First-principles data

FeNi2Ga [P4/mmm, no. 123] | r2SCAN | net spin moment 0.98 μ_B/atom [lab value: FeNi2Ga (orthorhombic martensite): saturation moment per atom = 0.792 μB (5 K)]
C16H48Ge4Tl2P2 [P-1, no. 2] | HSE06+D3 | electron effective mass 0.54 m_0
ordered Ba0.5Ca0.5Mn2Sb2 [Pm, no. 6] | PBEsol+DMFT | calculated band-gap energy 0.00 eV
Rb4WO5 [I4] | r2SCAN | electron effective mass 0.60 m_0
C10H14O4Pt [P-1], -2.4% biaxial strain in the (001) plane, other dimensions held | r2SCAN+rVV10 | electron effective mass 2.37 m_0
TiNi2Pt [P4/mmm, no. 123], biaxially strained by +1.5% in the (001) plane | r2SCAN | volume 12.9 Å3/atom
InGa6P7 [R3m] | HSE06 | calculated minimum direct band gap 2.042 eV
CrGeAl2 [I4/mmm], +1.8% shear strain between [100] and [001] | MS-B86bl | net spin moment 0.00 μ_B/atom
LaCuSe [P4/nmm, no. 129] | r2SCAN | N(E) within ~0.2 eV of EF 0.075 states/eV per atom
MgVO3 [Cmcm, no. 63], biaxially strained by -3% in the (010) plane | PBEsol (remark: doubtful: two programs disagree under PBEsol) | 193 nm extinction coefficient 1.072
AgW3 [Fm-3m, no. 225] | LDA | volume 15.6 Å3/atom
ordered Cd0.75Hg0.25S [Amm2, no. 38], biaxially strained by +0.75% in the (010) plane | PBEsol | E_onset (α = 10 μm⁻¹) 2.263 eV | reflectivity at 589 nm 22.68 % | refractive index at 589 nm 2.759 | 589 nm extinction coefficient 0.379 | refractive index at 193 nm 2.359 | 193 nm extinction coefficient 1.579
ordered LiTaSe1.5S0.5 [P3m1, no. 156] | r2SCAN | volume 17.5 Å3/atom
Cu3Al [P63/mmc, no. 194] | LAK | N(E) within ~0.2 eV of EF 0.300 states/eV per atom
MgB2O4 [I4/m, no. 87] | PBEsol (remark: without LO-TO splitting) | highest optical phonon frequency at Γ 1225 cm-1
ZrRhAl5 [P4/mmm, no. 123] | HSE06 | formation enthalpy -0.76 eV atom⁻¹
NaSnBr3 [P1], Cm order with 14% unlike pairs | r2SCAN+rVV10 | calculated band-gap energy 3.03 eV
As4S2TeSeCl4 [Cm, no. 8] | GLLB-SC | electron effective mass 0.51 m_0
Cu2CoS3 [Pmmn], -0.5% uniaxial strain along [001] | r2SCAN | volume 17.9 Å3/atom
NiAu2Sn4 [R-3m], on the lattice of PdAu2Sn4 | PBEsol | N(E) within ~0.2 eV of EF 0.467 states/eV per atom
C5H4N2O3S2 [P-1], at 2 GPa | HSE06+D3 | calculated band-gap energy 3.00 eV
Ba4RhP [C2/m, no. 12], biaxially strained by -1.6% in the (001) plane | r2SCAN | longest P–neighbour distance in the first coordination sphere 3.146 Å | (001) out-of-plane strain 0.948 %
LaAgIn2Al [I-4m2, no. 119] | HSE06 (remark: doubtful: it includes the strain energy of another functional's geometry) | formation enthalpy -0.43 eV atom⁻¹
CsRb2PO4 [I-42m] | HSE06 | calculated band-gap energy 5.04 eV
AuTaS3 [Cmcm, no. 63], pressurized to 4 GPa | OFR2 | N(E) within ~0.2 eV of EF 0.043 states/eV per atom
Gd2B3C2 [Cmmm], -0.75% uniaxial strain along [001] | PBEsol | N(E) within ~0.2 eV of EF 0.324 states/eV per atom | spin polarization near EF -5.37 % | max. atomic spin moment ms 6.919 μB | strain energy 0.416 meV/atom | applied uniaxial stress (σ > 0 for tension) -1.514 GPa
Mg2Ni2Si3 [C2/m, no. 12], under uniaxial strain of +2% in the [100] direction | r2SCAN | N(E) within ~0.2 eV of EF 0.283 states/eV per atom | strain energy 2.994 meV/atom | applied uniaxial stress (σ > 0 for tension) 3.430 GPa
Cd2Zn4S2TeSe3 [Cm], -2% uniaxial strain along [001] | r2SCAN | volume 24.3 Å3/atom
Cu3Ag [I4/mmm, no. 139], lattice parameters set to Cu3In values | r2SCAN+SOC | calculated band-gap energy 0.00 eV
NaAgI6 [P-1, no. 2] | r2SCAN | volume 44.7 Å3/atom
ordered Mg0.2Cd0.8S0.6Te0.1Se0.3 [Pm, no. 6], pressurized to 2 GPa | rev-vdW-DF2 | calculated minimum direct band gap 0.711 eV
HgTcF6 [C2/m, no. 12], applied [001]–[010] shear of +2.25% | r2SCAN+D3(BJ) | mean NN distance 1.962 Å | minimum first-shell coordination distance d_min of F 1.855 Å | longest F–neighbour distance in the first coordination sphere 1.947 Å